Within ωB97M-V//r2SCAN+rVV10, atomic S adsorbed on α-cristobalite SiO2(101) with 4.9 single silanols per nm² (coverage 0.61 per nm²) (remark: the same calculation in r2SCAN+rVV10 missed its lab check; at best metastable, as a reacted form is lower in r2SCAN+rVV10; a bond of the surface opens) is found to have a ΔE_ads (negative means binding) of -0.74 eV.

Within rev-vdW-DF2, HCOOH adsorbed on bare CoSi2(111), ending in a Si-Co-Si trilayer (coverage 0.91 per nm², intact) (remark: not checked against measurements; at best metastable, as a reacted form is lower in r2SCAN+rVV10) is found to have a ΔE_ads (negative means binding) of -0.66 eV.

Within RPBE//rev-vdW-DF2, CH3CHO on Ni/Si-terminated NiSi(111) (remark: the same calculation in rev-vdW-DF2 missed its lab check) is found to have a binding energy to the surface (negative if bound) of -1.24 eV and a formation energy (gas-phase references: CH4, H2O, H2) of 1.46 eV.

cod adsorbed on Cu(111) (cod: 1,5-cyclooctadiene) was studied in optB88-vdW//rev-vdW-DF2 (remark: the same calculation in rev-vdW-DF2 missed its lab check), where its binding energy to the surface (negative if bound) equals -0.85 eV and its formation energy with CH4(g) and H2(g) as reference states equals 7.27 eV.

Br2 adsorbed on hydroxylated anatase TiO2(001) with 4.7 × 10¹⁴ terminal OH per cm² (molecular adsorption, coverage 0.78 nm⁻²) was studied in HSE06-D3//r2SCAN+rVV10 (remark: not checked against measurements; the real surface's reconstruction is left out), where its ΔE_ads (negative means binding) equals -0.43 eV.

Within ωB97M-V//r2SCAN+rVV10, Ti(NEt2)4 adsorbed on hydroxylated α-Al2O3(0001), with 15.3 bridging OH per nm² (molecular adsorption, coverage 0.73 nm⁻²) (remark: not checked against measurements) is found to have a ΔE_ads (negative means binding) of -1.35 eV.

Within r2SCAN+rVV10, SF6 adsorbed on bare Co(0001) (coverage 1.19 per nm², intact) (remark: this method missed its lab check; at best metastable, as a reacted form is lower in r2SCAN+rVV10) is found to have a ΔE_ads (negative means binding) of -0.28 eV.

Within HSE06-D3//r2SCAN+rVV10, hexafluoroacetylacetone (enol) adsorbed on Si(100)-(2×1), with one OH and one H on each dimer, and every OH on the same side of the row (molecular adsorption, coverage 0.85 nm⁻²) (remark: not checked against measurements; at best metastable, as a reacted form is lower in r2SCAN+rVV10) is found to have a ΔE_ads (negative means binding) of -0.59 eV.

Al(CH3CH(CH2)CH3)3 adsorbed on Al-terminated θ-CuAl2(001) precovered with 2.7 CH3CH(CH2)CH3 per nm² (lateral cell area: 1.83 nm²) was studied in RPBE//rev-vdW-DF2 (remark: the same calculation in rev-vdW-DF2 missed its lab check on clean surfaces; the layer rearranges into a higher form than its reference, and a lower one may exist; it may split as it lands; the search may have missed a lower arrangement of the layer), where its binding energy to the surface (negative if bound) equals 2.10 eV.

Within optB88-vdW//rev-vdW-DF2, the CH3F adsorbate on W(110) (remark: the same calculation in rev-vdW-DF2 missed its lab check) is found to have a binding energy to the surface (negative if bound) of -0.38 eV and a formation energy (gas-phase references: CH4, HF, H2) of 0.69 eV.

Within optB88-vdW//rev-vdW-DF2, Al(Me-amd)(CH3)2 adsorbed on Rh(111) (Me-amd: N,N'-dimethylacetamidinate) (remark: the same calculation in rev-vdW-DF2 missed its lab check; some starts fell apart, so it may be short-lived) is found to have a binding energy to the surface (negative if bound) of -2.49 eV and a formation energy ΔEf with respect to solid aluminum and gaseous CH4, NH3 and H2 of 1.81 eV.

TaBr4 adsorbate on TaSi2(10-12), Si-terminated was studied in optB88-vdW//rev-vdW-DF2 (remark: the same calculation in rev-vdW-DF2 missed its lab check), where its binding energy to the surface (negative if bound) equals -2.92 eV and its formation energy relative to Ta(s), HBr(g) and H2(g) equals -5.56 eV.

PH3* on hexagonal La2O3(0001) hydroxylated to 10.0 OH per nm² (molecular adsorption, coverage 0.83 nm⁻²) was studied in ωB97M-V//r2SCAN+rVV10 (remark: not checked against measurements; one of several forms of this termination; the surface is metastable, as it has a lower form; a bond of the surface opens), where its ΔE_ads (negative means binding) equals -0.37 eV.

Within RPA@PBEsol//r2SCAN+rVV10, H2O on non-crystalline Si3N4 with surface densities of 4.3 NH2 and 4.3 NH per nm² (molecular adsorption, coverage 0.86 nm⁻²) (remark: not checked against measurements; one small patch, and a learned potential made the glass; the surface is metastable, as it has a lower form) is found to have a ΔE_ads (negative means binding) of -0.58 eV.

SiMe3Cl adsorbed on 4H-SiC(0001), with one OH on each top Si atom (molecular adsorption, coverage 1.02 nm⁻²) was studied in r2SCAN+rVV10 (remark: not checked against measurements; an idealized termination), where its ΔE_ads (negative means binding) equals -0.40 eV.

Within RPBE-D3//r2SCAN+rVV10, adsorption structure of O3 on bare, non-hydroxylated α-MoO3(010) (molecular adsorption, coverage 0.77 nm⁻²) is found to have a ΔE_ads (negative means binding) of -0.10 eV.

Within HSE06-D3//r2SCAN+rVV10, PCl3 adsorbed on hydroxylated m-ZrO2(-111), 4.5 bridging OH nm⁻² (molecular adsorption, coverage 0.75 nm⁻²) (remark: not checked against measurements; at best metastable, as a reacted form is lower in r2SCAN+rVV10) is found to have a ΔE_ads (negative means binding) of -0.96 eV.

the MoO2F2 adsorbate on Mo(321) was studied in r2SCAN+rVV10//rev-vdW-DF2 (remark: the same calculation in rev-vdW-DF2 missed its lab check; some starts fell apart, so it may be short-lived), where its binding energy to the surface (negative if bound) equals -5.87 eV and its formation energy ΔEf with respect to solid molybdenum and gaseous HF, H2O and H2 equals -6.10 eV.

Within rev-vdW-DF2//r2SCAN+rVV10, the MoF6/Ge(100) adsorption system, bare p(2×2) substrate with buckled dimers (molecular adsorption, coverage 0.78 nm⁻²) (remark: the same calculation in r2SCAN+rVV10 missed its lab check; partly dissociated, with a bond stretched by over 18%; the gap nearly closes, so it's sensitive to the cell and method) is found to have a ΔE_ads (negative means binding) of -1.27 eV.

atomic O adsorbed on TiN(111), with a full layer of O in the places of the next N, and H on one O in three (areal density of adsorbates: 1.08 nm⁻²) was studied in RPBE (remark: not checked against measurements; an idealized termination; a bond of the surface opens), where its ΔE_ads (negative means binding) equals -6.19 eV and its Ead referenced to 0.5 O2 equals -3.29 eV.

Within rev-vdW-DF2//r2SCAN+rVV10, SiF2 on fluorinated m-HfO2(-111), surface F density 18.3 × 10¹⁴ cm⁻² (molecular adsorption, coverage 0.76 nm⁻²) (remark: not checked against measurements; the surface is metastable, as it has a lower form; a bond of the surface opens) is found to have a ΔE_ads (negative means binding) of -0.68 eV.

Ta(NtBu)(NEt2)3 adsorbed on Ru(0001), with a full layer of H in fcc hollows (molecular adsorption, coverage 0.63 nm⁻²) was studied in r2SCAN+rVV10 (remark: not checked against measurements; at best metastable, as a reacted form is lower in r2SCAN+rVV10), where its ΔE_ads (negative means binding) equals -1.29 eV.

Within vdW-DF2, PH3 on an initially clean (110) surface of NiAl (molecular adsorption, coverage 1.08 nm⁻²) (remark: the same calculation in r2SCAN+rVV10 missed its lab check) is found to have a ΔE_ads (negative means binding) of -0.44 eV.

C2H2 adsorbed on N-terminated ε-TaN(10-11) was studied in RPBE//rev-vdW-DF2 (remark: the same calculation in rev-vdW-DF2 missed its lab check), where its binding energy to the surface (negative if bound) equals -2.92 eV and its formation energy with CH4(g) and H2(g) as reference states equals 1.62 eV.